According to r2SCAN+rVV10, C6H4Br2O2S [Cc] has an average Bader charge of C of 0.27 e, an average Bader charge of H of 0.07 e, an average Bader charge of O of -1.14 e, an average Bader charge of S of 0.37 e and an average Bader charge of Br of 0.00 e.

At the r2SCAN+rVV10 level, Ba₅PtSe₄ [No. 139] shows an average Bader charge of Ba of 1.41 e, an average Bader charge of Pt of -1.34 e and an average Bader charge of Se of -1.43 e.

According to r2SCAN+rVV10, NaLaIn₂Cl₆ [No. 146] has an average Bader charge of Na of 0.89 e, an average Bader charge of La of 2.11 e, an average Bader charge of In of 0.81 e and an average Bader charge of Cl of -0.77 e.

According to r2SCAN+rVV10, U₂O₃Br₄ [No. 12] has an average Bader charge of U of 2.67 e, an average Bader charge of O of -1.09 e and an average Bader charge of Br of -0.52 e.

At the r²SCAN level, CrCo₃Ni₄ [No. 139] shows an average Bader charge of Cr of 0.80 e, an average Bader charge of Co of 0.07 e and an average Bader charge of Ni of -0.25 e.

According to r²SCAN, Ra₂EuTeO₆ [No. 225] has an average Bader charge of Ra of 1.62 e, an average Bader charge of Eu of 1.67 e, an average Bader charge of Te of 3.24 e and an average Bader charge of O of -1.36 e.

According to r²SCAN, ordered Mg₀.₂₅Zn₀.₇₅O [No. 8] has an average Bader charge of Mg of 1.74 e, an average Bader charge of Zn of 1.27 e and an average Bader charge of O of -1.39 e.

At the r²SCAN level, K6TlF12 [R-3] shows an average Bader charge of K of 0.90 e, an average Bader charge of Tl of 1.91 e and an average Bader charge of F of -0.61 e.

At the r2SCAN+rVV10 level, LaSnSe [No. 129] shows an average Bader charge of La of 1.70 e, an average Bader charge of Sn of -0.44 e and an average Bader charge of Se of -1.26 e.

According to r²SCAN, SrPdIn₅ [No. 123] has an average Bader charge of Sr of 1.23 e, an average Bader charge of Pd of -0.89 e and an average Bader charge of In of -0.07 e.

According to r²SCAN, praseodymium oxysulphide (Pr₂O₂S) [No. 164] has an average Bader charge of Pr of 2.12 e, an average Bader charge of O of -1.41 e and an average Bader charge of S of -1.41 e.

According to r²SCAN, Mg₂RhSi [No. 194] has an average Bader charge of Mg of 1.54 e, an average Bader charge of Rh of -2.77 e and an average Bader charge of Si of -0.30 e.

At the r²SCAN level, BaLaZn₂ [No. 123] shows an average Bader charge of Ba of 1.05 e, an average Bader charge of La of 1.14 e and an average Bader charge of Zn of -1.10 e.

At the r2SCAN+U level, SrLaFe2O6 [R32] shows an average Bader charge of Sr of 1.62 e, an average Bader charge of La of 2.17 e, an average Bader charge of Fe of 1.95 e and an average Bader charge of O of -1.28 e.

At the r2SCAN+U level, tavorite-type lithium nickel fluorosulfate shows an average Bader charge of Li of 0.92 e, an average Bader charge of Ni of 1.48 e, an average Bader charge of S of 4.09 e, an average Bader charge of O of -1.43 e and an average Bader charge of F of -0.79 e.

According to r2SCAN+rVV10, C₁₀H₁₄N₃NaO₅S [No. 2] has an average Bader charge of Na of 0.88 e, an average Bader charge of C of 0.42 e, an average Bader charge of O of -1.26 e, an average Bader charge of N of -1.01 e, an average Bader charge of H of 0.31 e and an average Bader charge of S of -0.16 e.

At the r²SCAN level, La₂Au₅Zn₅ [No. 47] shows an average Bader charge of La of 1.60 e, an average Bader charge of Au of -0.80 e and an average Bader charge of Zn of 0.16 e.

According to r2SCAN+U, NaLi₂CrCl₆ [No. 15] has an average Bader charge of Na of 0.88 e, an average Bader charge of Li of 0.91 e, an average Bader charge of Cr of 1.69 e and an average Bader charge of Cl of -0.73 e.

At the r2SCAN+rVV10 level, tribarium dinitride (Ba₃N₂) [No. 164] shows an average Bader charge of Ba of 1.14 e and an average Bader charge of N of -1.71 e.

According to r2SCAN+U, langasite Ba₃Fe₃NbSi₂O₁₄ has an average Bader charge of Ba of 1.66 e, an average Bader charge of Fe of 1.88 e, an average Bader charge of Nb of 2.90 e, an average Bader charge of Si of 3.30 e and an average Bader charge of O of -1.44 e.

At the r²SCAN level, SrLa₃V₄O₁₆ [No. 115] shows an average Bader charge of Sr of 1.67 e, an average Bader charge of La of 2.26 e, an average Bader charge of V of 2.26 e and an average Bader charge of O of -1.09 e.

At the r2SCAN+U+rVV10 level, KCu₄Cl₇ [No. 31] shows an average Bader charge of K of 0.90 e, an average Bader charge of Cu of 0.81 e and an average Bader charge of Cl of -0.59 e.

According to r²SCAN, Ca2InRuO6 [C2/m] has an average Bader charge of Ca of 1.61 e, an average Bader charge of In of 1.98 e, an average Bader charge of Ru of 2.15 e and an average Bader charge of O of -1.23 e.

According to r²SCAN, Rb₄K₂In₂O₅ [No. 12] has an average Bader charge of Rb of 0.80 e, an average Bader charge of K of 0.80 e, an average Bader charge of In of 1.10 e and an average Bader charge of O of -1.40 e.

According to r²SCAN, TmMgIn [No. 189] has an average Bader charge of Tm of 1.40 e, an average Bader charge of Mg of 1.39 e and an average Bader charge of In of -2.79 e.

According to r²SCAN, SrAgP₂O₇ [No. 14] has an average Bader charge of Ag of 1.11 e, an average Bader charge of Sr of 1.73 e, an average Bader charge of P of 3.86 e and an average Bader charge of O of -1.51 e.

At the r²SCAN level, Gd₃IO₈ [No. 63] shows an average Bader charge of Gd of 2.21 e, an average Bader charge of I of 3.68 e and an average Bader charge of O of -1.29 e.

At the r²SCAN level, Rb3Li2TiF9 [P-3m1] shows an average Bader charge of Rb of 0.91 e, an average Bader charge of Li of 0.92 e, an average Bader charge of Ti of 2.52 e and an average Bader charge of F of -0.79 e.

According to r²SCAN, YSc₂Cu₂ [No. 63] has an average Bader charge of Y of 1.39 e, an average Bader charge of Sc of 1.10 e and an average Bader charge of Cu of -1.67 e.

According to r²SCAN, BaMo3O10 [P21/c] has an average Bader charge of Ba of 1.73 e, an average Bader charge of Mo of 2.82 e and an average Bader charge of O of -1.02 e.

According to r²SCAN, SrLa₂Ni₄Ga₂ [No. 12] has an average Bader charge of Sr of 1.29 e, an average Bader charge of La of 1.21 e, an average Bader charge of Ni of -0.75 e and an average Bader charge of Ga of -0.37 e.

At the r²SCAN level, Nb₂MnRu₃ [No. 194] shows an average Bader charge of Nb of 1.09 e, an average Bader charge of Mn of 0.38 e and an average Bader charge of Ru of -0.85 e.